Simulation summary

crystal; space group; case; functional; remark; result
ordered TiMoS₃.₅Te₀.₅; P3m1, trigonal; Bi-on-Ti substitution (3-fold site), site fraction 1/8; DFT-r2SCAN; doubtful: it includes the strain energy of another functional's geometry; substitution energy E_sub 4.6 eV
Nb1 Sb1 Ti1(001) surface; P4/nmm, tetragonal; 17.6 Å slab; vdW-DF3-opt2; -; average DOS within approximately ±0.2 eV of the Fermi level 0.888 states/eV per atom
Hf1 Ir2 Sc1(110) surface; P4/mmm, tetragonal; 6.6 Å slab; optB88-vdW; doubtful: it includes the strain energy of another functional's geometry; surface formation energy 2.0 J m-2
MgAgF4; P21/c; (001) surface, 8.1 Å film; DFT (LDA); -; surface formation energy 0.8 J m-2
Hf2 Sc1 Si2; P4/mbm, tetragonal; -; MACE-MPA-0 (machine-learned potential); -; bulk modulus K 119 GPa
F6 Li1 Pd1 Rb1(11-20) surface; P312, trigonal; 5.2 Å slab; DFT-PBEsol; -; EA 6.6 eV
Mg5LaY2; I4/mmm; -; DFT-HSE06; doubtful: it includes the strain energy of another functional's geometry; ΔEf -0.1 eV atom⁻¹
Ti2Cr2C3; C2/m; (001) surface, 4.8 Å film; mBEEF; doubtful: it includes the strain energy of another functional's geometry; surface formation energy 2.2 J m-2
Ba4 I4 Po1; C2/m, monoclinic; -; DFT-HSE06; -; average DOS within approximately ±0.2 eV of the Fermi level 0.400 states/eV per atom
ordered ZnTe₀.₇₅Se₀.₂₅; I4mm, tetragonal; -; rVV10; -; ΔEf -0.3 eV atom⁻¹
ordered SrSe₀.₈Te₀.₂(001) surface; I4/m, tetragonal; 9.4 Å slab; DFT-HSE06; -; VBM depth below vacuum 5.0 eV
Mo4 S8 Se2 Ti1; Cm, monoclinic; free-standing 2D crystal, 1 layer thick; r²SCAN+D3(BJ); -; "⟨dNN⟩ 2.416 Å; thickness excluding van der Waals radii 3.310 Å; lattice constant a 3.220 Å; length of lattice vector b 28.07 Å"
Al1 Co1 Mn2(110) surface; P4mm, tetragonal; 4.0 Å slab; DFT-HSE06; doubtful: it includes the strain energy of another functional's geometry; surface formation energy 1.3 J m-2
ordered Zr₂Al₀.₇₅In₀.₂₅; Imm2, orthorhombic; -; DFT-r2SCAN; -; "S-wave velocity of the polycrystalline material 3.009 km/s; Debye temperature (elastic) 361.6 K"
Al1 In1 N4 Sc1 Y1; P2/m, monoclinic; neutral Sc vacancy, 32-site supercell, all Δμ = 0 relative to the elemental phases; WC; doubtful: it includes the strain energy of another functional's geometry; formation energy E_f 9.0 eV
Hf2 In1 Ni4 Zn1(10-10) surface; P-3m1, trigonal; 10.8 Å slab; DFT-HSE06; -; average DOS within approximately ±0.2 eV of the Fermi level 0.387 states/eV per atom
PtPd5GeSi2; Amm2; (010) surface, 22.3 Å film; DFT-PBEsol; -; workfunction 4.8 eV
Ba5 F2 N4 Ta1; Amm2, orthorhombic; neutral N self-interstitial, 36-site supercell, all Δμ = 0 relative to the elemental phases; DFT-HSE06; doubtful: it includes the strain energy of another functional's geometry; formation energy E_f -2.7 eV
B1 InP; -; Hf-on-In substitution, Hf doping level: 6.25%; DFT-r2SCAN; -; average DOS within approximately ±0.4 eV of the Fermi level 0.398 states/eV per atom
Fe4 La1 O12 Sr3; Im-3m, cubic; neutral La-on-Sr antisite, supercell of 40 atoms; DFT-PBEsol; doubtful; spin polarisation of the electronic states near the Fermi level -51.84 %
Br1 Cl1 Ge1 I2 Rb2; Immm, orthorhombic; -; DFT-r2SCAN; -; bulk modulus K 17 GPa
K1 P1 Zn1; -; slab cut parallel to the (11-20) plane, ≈10-Å-thick layer, indices in the ordered crystal's lattice basis; HISS; -; EA 2.2 eV
ordered Ga₀.₈Al₀.₂As; I-4, tetragonal; Pb-on-Al substitution, site fraction 1/4; PET-OMat-S+D3(BJ) (machine-learned potential); -; substitution energy E_sub 1.7 eV
Cr1 S3 Th1(001) surface; Pnma, orthorhombic; 8.8 Å slab; DFT-PBEsol; not the ground state; total magnetic moment per atom 0.6 μ_B/atom